Simulation summary

harmonic transition-state theory on RPBE//rev-vdW-DF2 predicts that N₂H₄* + Cl* → NH₂NH* + HCl* on Rh(211) predosed to 5.6 Cl per nm² (surface cell area 1.07 nm²) has a log10 of the forward rate coefficient in s⁻¹ per surface site at 200 °C, for unit coverages of the reactants of -2.2, a log10 of the forward rate coefficient in s⁻¹ per surface site at 300 °C, for unit coverages of the reactants of 0.6, a log10 of the forward rate coefficient in s⁻¹ per surface site at 400 °C, for unit coverages of the reactants of 2.5 and a common logarithm of the rate constant of the back reaction in s⁻¹ per site, at 300 °C and unit coverages of 6.5. harmonic transition-state theory on RPBE//rev-vdW-DF2 predicts that the reaction Ru(PhEt)(chd)* → Ru(cyclo[C(CHCH3)CHCHCHCHCH])(chd)* + H* on Ru(0001) precovered with 7.5 CO per nm² (1.59 nm² cell, PhEt: ethylbenzene, chd: 1,3-cyclohexadiene) (remark: the barrier may be too high, as the path starts above the reactants' lowest state; may be too fast, as any rise to the separated fragments isn't counted; the reactant is unbound in this method, so this means little) has a base-10 logarithm of the forward reaction rate constant in s⁻¹ at 200 °C of 4.8, a base-10 logarithm of the forward reaction rate constant in s⁻¹ at 300 °C of 6.3 and a base-10 logarithm of the forward reaction rate constant in s⁻¹ at 400 °C of 7.4. harmonic transition-state theory on r2SCAN+rVV10//rev-vdW-DF2 predicts that the reaction Ir(C2H4)2(acac)* → Ir(CH3C(O)CC(CH3)O)(C2H4)2* + H* on Ir(211) precovered with 2.2 Si per nm² (1.82 nm² cell, acac: acetylacetonate) (remark: the same calculation in rev-vdW-DF2 missed its lab check on clean surfaces' barriers; an adsorbed state may be short-lived; may be too fast, as any rise to the separated fragments isn't counted) has a base-10 logarithm of the forward reaction rate constant in s⁻¹ at 200 °C of 8.6, a base-10 logarithm of the forward reaction rate constant in s⁻¹ at 300 °C of 9.4 and a base-10 logarithm of the forward reaction rate constant in s⁻¹ at 400 °C of 10.0. harmonic transition-state theory on RPBE//rev-vdW-DF2 gives Mo((CH₃)₃CN)2(N(CH₃)₂)2* → Mo((CH₃)₃CN)2(CH₃NCH₂)(N(CH₃)₂)* + H* on Mo(110) with 4.6 CO/nm² preadsorbed (surface cell area 1.75 nm²) (remark: may be too fast, as any rise to the separated fragments isn't counted) a base-10 logarithm of the forward reaction rate constant in s⁻¹ at 200 °C of 9.7, a base-10 logarithm of the forward reaction rate constant in s⁻¹ at 300 °C of 10.3 and a base-10 logarithm of the forward reaction rate constant in s⁻¹ at 400 °C of 10.8. harmonic transition-state theory on r2SCAN+rVV10//rev-vdW-DF2 predicts that the HfI₂* + H* → HfI* + HI* step on the (100) surface of HfN with mixed Hf/N termination (remark: the same calculation in rev-vdW-DF2 missed its lab check on barriers; freeing the products takes more than this barrier; a reactant or product has no intact minimum) has a log10 of the forward rate coefficient in s⁻¹ per surface site at 200 °C, for unit coverages of the reactants of -21.5, a log10 of the forward rate coefficient in s⁻¹ per surface site at 300 °C, for unit coverages of the reactants of -15.4 and a log10 of the forward rate coefficient in s⁻¹ per surface site at 400 °C, for unit coverages of the reactants of -11.2. harmonic transition-state theory on RPBE//rev-vdW-DF2 gives the reaction Ti(NH3)CpCl* → Ti(HCl)(NH2)(Cp)* on N/Ti-terminated TiN(100) (remark: the path's real top is probably higher; probably too high; only an estimate, as no saddle converged) a base-10 logarithm of the forward reaction rate constant in s⁻¹ at 200 °C of -19.6, a base-10 logarithm of the forward reaction rate constant in s⁻¹ at 300 °C of -14.0 and a base-10 logarithm of the forward reaction rate constant in s⁻¹ at 400 °C of -10.0. harmonic transition-state theory on optB88-vdW//rev-vdW-DF2 gives the reaction SiH3Cl* → SiH2Cl* + H* on Si-terminated C54-TiSi2(111) precovered with 5.9 I per nm² (1.36 nm² cell) (remark: the same calculation in rev-vdW-DF2 missed its lab check on clean surfaces' barriers; the layer has a lower arrangement that the search missed; the saddle has no imaginary mode on a rigid slab; the surface itself rearranges; the layer rearranges into a higher form than its reference, and a lower one may exist) a base-10 logarithm of the forward reaction rate constant in s⁻¹ at 200 °C of 4.0, a base-10 logarithm of the forward reaction rate constant in s⁻¹ at 300 °C of 5.1 and a base-10 logarithm of the forward reaction rate constant in s⁻¹ at 400 °C of 5.9. harmonic transition-state theory on rev-vdW-DF2 predicts that the reaction SiCl4* → SiCl3* + Cl* on Si-terminated PtSi(011) (axes b < a < c) precovered with 3.8 CH3 per nm² (1.58 nm² cell) (remark: this method missed its lab check on clean surfaces' barriers; the saddle is mainly another motion than the bond's breaking; may be too fast, as any rise to the separated fragments isn't counted) has a base-10 logarithm of the forward reaction rate constant in s⁻¹ at 200 °C of 7.6, a base-10 logarithm of the forward reaction rate constant in s⁻¹ at 300 °C of 8.4, a base-10 logarithm of the forward reaction rate constant in s⁻¹ at 400 °C of 9.0 and a log10 γ (reaction probability per gas-phase collision with the surface, no blocking by the layer, 300 °C) of -3.9. harmonic transition-state theory on optB88-vdW//rev-vdW-DF2 predicts that Co(CO)₃(NO)* → Co(CO)₃* + NO* on H-precovered, Si-terminated CoSi₂(111) (8.1 H/nm²) (surface cell area 1.12 nm²) (remark: the same calculation in rev-vdW-DF2 missed its lab check on clean surfaces' barriers; the layer rearranges into a lower form than its reference; counts from the reactant's rearranged layer; the top may be too high, as its layer is in a higher form than the reactant's; DFT didn't follow the whole path; may be too fast, as any rise to the separated fragments isn't counted) has a base-10 logarithm of the forward reaction rate constant in s⁻¹ at 200 °C of 8.1, a base-10 logarithm of the forward reaction rate constant in s⁻¹ at 300 °C of 8.6 and a base-10 logarithm of the forward reaction rate constant in s⁻¹ at 400 °C of 9.0. harmonic transition-state theory on r2SCAN+rVV10//rev-vdW-DF2 gives the reaction Al(C2H5)2(Cp)* → Al(C2H5)(Cp)* + C2H5* on Al/Cu-terminated θ-CuAl2(101) (remark: the same calculation in rev-vdW-DF2 missed its lab check on barriers) a base-10 logarithm of the forward reaction rate constant in s⁻¹ at 200 °C of 7.5, a base-10 logarithm of the forward reaction rate constant in s⁻¹ at 300 °C of 8.2, a base-10 logarithm of the forward reaction rate constant in s⁻¹ at 400 °C of 8.7, a common logarithm of the rate constant of the back reaction in s⁻¹ per site, at 300 °C and unit coverages of 5.1 and a base-10 logarithm of the reactive sticking coefficient at 300 °C of 0.0. harmonic transition-state theory on RPBE//rev-vdW-DF2 gives CH₃CNH* → CH₂CNH* + H* on Pt(111) a base-10 logarithm of the forward reaction rate constant in s⁻¹ at 200 °C of -3.4, a base-10 logarithm of the forward reaction rate constant in s⁻¹ at 300 °C of -0.7, a base-10 logarithm of the forward reaction rate constant in s⁻¹ at 400 °C of 1.2 and a common logarithm of the rate constant of the back reaction in s⁻¹ per site, at 300 °C and unit coverages of 6.1. harmonic transition-state theory on optB88-vdW//rev-vdW-DF2 predicts that the splitting of surface-bound Si₃H₈ into adsorbed SiH₃SiHSiH₃ and one hydrogen adatom on the silicon-terminated (10-12) face of NbSi₂ precovered with 5.2 iodine atoms per square nanometer (surface cell area 1.53 nm²) (remark: the same calculation in rev-vdW-DF2 missed its lab check on clean surfaces' barriers; an adsorbed state may be short-lived; the layer rearranges into a higher form than its reference, and a lower one may exist) has a base-10 logarithm of the forward reaction rate constant in s⁻¹ at 200 °C of 6.3, a base-10 logarithm of the forward reaction rate constant in s⁻¹ at 300 °C of 7.1 and a base-10 logarithm of the forward reaction rate constant in s⁻¹ at 400 °C of 7.7. harmonic transition-state theory on optB88-vdW//rev-vdW-DF2 predicts that AlH(CH₃)₂* → Al(CH₃)₂* + H* on a NiAl(110) slab (Al/Ni-terminated) with a preadsorbed Cp coverage of 2.4 nm⁻² (surface cell area 1.64 nm²) (remark: the same calculation in rev-vdW-DF2 missed its lab check on clean surfaces' barriers; the layer rearranges into a higher form than its reference, and a lower one may exist; the search may have missed a lower arrangement of the layer) has a base-10 logarithm of the forward reaction rate constant in s⁻¹ at 200 °C of 11.5, a base-10 logarithm of the forward reaction rate constant in s⁻¹ at 300 °C of 11.8, a base-10 logarithm of the forward reaction rate constant in s⁻¹ at 400 °C of 12.1 and a common logarithm of the rate constant of the back reaction in s⁻¹ per site, at 300 °C and unit coverages of 12.7. harmonic transition-state theory on rev-vdW-DF2 predicts that the reaction WH2Cp2* + H* → WHCp2* + H2* on W(110) (remark: this method missed its lab check on barriers; an adsorbate's ring lies on the surface, and has nearly left its metal; the barrier may be far too high, as the path may not begin at the reactant's lowest pose) has a log10 of the forward rate coefficient in s⁻¹ per surface site at 200 °C, for unit coverages of the reactants of -5.8, a log10 of the forward rate coefficient in s⁻¹ per surface site at 300 °C, for unit coverages of the reactants of -2.3, a log10 of the forward rate coefficient in s⁻¹ per surface site at 400 °C, for unit coverages of the reactants of 0.1 and a common logarithm of the rate constant of the back reaction in s⁻¹ per site, at 300 °C and unit coverages of 4.0. harmonic transition-state theory on RPBE//rev-vdW-DF2 gives the reaction TaCp2* → Ta(Cp)* + (Cp)* on N-terminated ε-TaN(10-11) (remark: only an estimate, as no saddle converged) a base-10 logarithm of the forward reaction rate constant in s⁻¹ at 200 °C of 2.2, a base-10 logarithm of the forward reaction rate constant in s⁻¹ at 300 °C of 4.1, a base-10 logarithm of the forward reaction rate constant in s⁻¹ at 400 °C of 5.5 and a common logarithm of the rate constant of the back reaction in s⁻¹ per site, at 300 °C and unit coverages of 0.2. harmonic transition-state theory on rev-vdW-DF2 predicts that the reaction H2* + I* → HI* + H* on Al-terminated D023-ZrAl3(110) (remark: this method missed its lab check on barriers) has a log10 of the forward rate coefficient in s⁻¹ per surface site at 200 °C, for unit coverages of the reactants of -5.3, a log10 of the forward rate coefficient in s⁻¹ per surface site at 300 °C, for unit coverages of the reactants of -2.7, a log10 of the forward rate coefficient in s⁻¹ per surface site at 400 °C, for unit coverages of the reactants of -0.8 and a common logarithm of the rate constant of the back reaction in s⁻¹ per site, at 300 °C and unit coverages of 11.5. harmonic transition-state theory on r2SCAN+rVV10//rev-vdW-DF2 gives the reaction TiCpCl3* → Ti(cyclo[CCHCHCHCH])Cl3* + H* on Al-terminated γ-TiAl(110) precovered with 6.6 H per nm² (surface cell area 1.37 nm²) (remark: the same calculation in rev-vdW-DF2 missed its lab check on clean surfaces' barriers; the energy of spin polarization is rev-vdW-DF2's; the layer rearranges into a lower form than its reference; the layer has a lower arrangement that the search missed; counts from the reactant's rearranged layer; the top may be too high, as its layer is in a higher form than the reactant's; the slab's lower magnetic state isn't used; may be too fast, as any rise to the separated fragments isn't counted) a base-10 logarithm of the forward reaction rate constant in s⁻¹ at 200 °C of 0.0, a base-10 logarithm of the forward reaction rate constant in s⁻¹ at 300 °C of 2.1 and a base-10 logarithm of the forward reaction rate constant in s⁻¹ at 400 °C of 3.7. harmonic transition-state theory on optB88-vdW//rev-vdW-DF2 predicts that the reaction MoF6* + SiI3* → MoF5* + SiFI3* on Si-terminated Mo5Si3(110) (remark: the same calculation in rev-vdW-DF2 missed its lab check on barriers; the path may rise further; a much lower path may exist; only an estimate, as no saddle converged; further bonds break past the saddle) has a log10 of the forward rate coefficient in s⁻¹ per surface site at 200 °C, for unit coverages of the reactants of 2.3, a log10 of the forward rate coefficient in s⁻¹ per surface site at 300 °C, for unit coverages of the reactants of 4.2, a log10 of the forward rate coefficient in s⁻¹ per surface site at 400 °C, for unit coverages of the reactants of 5.5 and a common logarithm of the rate constant of the back reaction in s⁻¹ per site, at 300 °C and unit coverages of 3.0. harmonic transition-state theory on optB88-vdW//rev-vdW-DF2 predicts that the reaction SiH2I2* → SiH2I* + I* on Si-terminated tetragonal WSi2(112) precovered with 12.9 O per nm² (1.24 nm² cell) (remark: the same calculation in rev-vdW-DF2 missed its lab check on clean surfaces' barriers; the surface itself rearranges; it may split as it lands; may include a further rebuilding of the surface; only an estimate, as no saddle converged) has a base-10 logarithm of the forward reaction rate constant in s⁻¹ at 200 °C of -3.0, a base-10 logarithm of the forward reaction rate constant in s⁻¹ at 300 °C of -0.2 and a base-10 logarithm of the forward reaction rate constant in s⁻¹ at 400 °C of 1.8. harmonic transition-state theory on optB88-vdW//rev-vdW-DF2 predicts that the reaction Mo(cyclo[CCHCHCHCH])(Cp)* → Mo(Cp)* + cyclo[CCHCHCHCH]* on Si-terminated tetragonal MoSi2(112) (remark: the same calculation in rev-vdW-DF2 missed its lab check on barriers; an adsorbate's ring lies on the surface, and has nearly left its metal) has a base-10 logarithm of the forward reaction rate constant in s⁻¹ at 200 °C of 9.2, a base-10 logarithm of the forward reaction rate constant in s⁻¹ at 300 °C of 10.1 and a base-10 logarithm of the forward reaction rate constant in s⁻¹ at 400 °C of 10.6. harmonic transition-state theory on RPBE//rev-vdW-DF2 gives the reaction Ni(dmap)2* → Ni(CH3N(CH3)CH2C(CH3)O)(dmap)* + H* on Ni/Si-terminated NiSi(111) precovered with 2.6 N(CH3)2 per nm² (1.54 nm² cell, dmap: 1-dimethylamino-2-propoxide) (remark: the layer rearranges into a higher form than its reference, and a lower one may exist; a lower path, on which other bonds change too, may exist; may be too fast, as any rise to the separated fragments isn't counted; the reactant is unbound in this method, so this means little) a base-10 logarithm of the forward reaction rate constant in s⁻¹ at 200 °C of -11.3, a base-10 logarithm of the forward reaction rate constant in s⁻¹ at 300 °C of -7.0 and a base-10 logarithm of the forward reaction rate constant in s⁻¹ at 400 °C of -4.0. harmonic transition-state theory on RPBE//rev-vdW-DF2 gives the reaction Co(CO)3(NO)* → Co(CO)3* + NO* on Co/Si-terminated CoSi(100) precovered with 5.1 CH3 per nm² (1.17 nm² cell) (remark: the surface itself rearranges; the layer rearranges into a higher form than its reference, and a lower one may exist; an adsorbed state may be short-lived; the barrier may be too high, as the path starts above the reactants' lowest state; the saddle has no imaginary mode on a rigid slab; may be too fast, as any rise to the separated fragments isn't counted; further bonds break past the saddle; the reactant is unbound in this method, so this means little) a base-10 logarithm of the forward reaction rate constant in s⁻¹ at 200 °C of 9.2, a base-10 logarithm of the forward reaction rate constant in s⁻¹ at 300 °C of 9.7 and a base-10 logarithm of the forward reaction rate constant in s⁻¹ at 400 °C of 10.1. harmonic transition-state theory on rev-vdW-DF2 gives the reaction Ni(Me-amd)2* → Ni(Me-amd)* + Me-amd* on Al-terminated Ni2Al3(10-11) (Me-amd: N,N'-dimethylacetamidinate) (remark: this method missed its lab check on barriers; no saddle, as the path falls straight to the products) a base-10 logarithm of the forward reaction rate constant in s⁻¹ at 200 °C of 11.2, a base-10 logarithm of the forward reaction rate constant in s⁻¹ at 300 °C of 11.5, a base-10 logarithm of the forward reaction rate constant in s⁻¹ at 400 °C of 11.7, a common logarithm of the rate constant of the back reaction in s⁻¹ per site, at 300 °C and unit coverages of 1.2 and a base-10 logarithm of the reactive sticking coefficient at 300 °C of 0.0. harmonic transition-state theory on rev-vdW-DF2 gives the reaction AlH3(N(CH3)3)* → AlH3* + N(CH3)3* on Al-terminated RuAl(100) precovered with 2.5 Me-amd per nm² (1.61 nm² cell, Me-amd: N,N'-dimethylacetamidinate) (remark: this method missed its lab check on clean surfaces' barriers; only an estimate, as no saddle converged; may be too fast, as any rise to the separated fragments isn't counted) a base-10 logarithm of the forward reaction rate constant in s⁻¹ at 200 °C of 9.8, a base-10 logarithm of the forward reaction rate constant in s⁻¹ at 300 °C of 10.5 and a base-10 logarithm of the forward reaction rate constant in s⁻¹ at 400 °C of 11.0.